Computed values

r²SCAN predicts that a (100)-oriented Zn$_{2}$VO$_{4}$ surface in C2/m (d$_{slab}$ = 15.2 Å) has an ionization energy of 5.06 eV.
MACE-MPA-0 (machine-learned potential) predicts that a (0001)-oriented Co$_{2}$GaGe$_{2}$ surface in P-3m1 (d$_{slab}$ = 18.9 Å) has a surface energy of 0.98 J/m².
r²SCAN predicts that a (11-20)-oriented BeZn$_{4}$S$_{5}$ surface in R3m (d$_{slab}$ = 7.4 Å) has an ionization energy of 6.42 eV.
SevenNet-0+D3(BJ) (machine-learned potential) predicts that ordered Zn$_{0.5}$Hg$_{0.5}$Se in Cm has a shear modulus (Hill average) of 12.92 GPa, a Young's modulus (Hill average) of 35.86 GPa, a highest zone-centre vibration of the computed cell of 201.3 cm⁻¹, a Poisson's ratio (Hill average) of 0.388, a longitudinal speed of sound in a polycrystal of 3.229 km/s and a transverse speed of sound in a polycrystal of 1.381 km/s.
WC gives Si substituting for As in LiSeAsS in Cm (25% Si) a computed gap between filled and empty levels of 0.000 eV.
GGA-PBEsol gives the (110) surface of Ir5Rh in Amm2 (4.6 Å film) a surface energy of 3.02 J/m².
GGA-PBEsol gives a substitutional scandium impurity at the gold site in Nb$_{3}$Au in Pm-3n (1 of 8 replaced) a density of states within about 0.4 eV of the Fermi level of 1.138 states/eV per atom.
r²SCAN gives Y3Co2Al9 in C2/m a density of states within about 0.4 eV of the Fermi level of 0.390 states/eV per atom.